## fluorite CdF2 (Fm-3m), +1% biaxial strain in the (111) plane
PET-OMat-S (machine-learned potential) results
energy relative to the unstrained cell: 0.608 meV/atom
mean in-plane stress, positive in tension: 0.728 GPa

## SnSb2Te4, two-dimensional crystal, +6% uniaxial strain in its plane, at right angles to a shortest lattice vector, other dimensions held
PET-MAD-S 1.6 (machine-learned potential) results
energy relative to the unstrained cell: 14.53 meV/atom
uniaxial stress, positive in tension: 3.204 N/m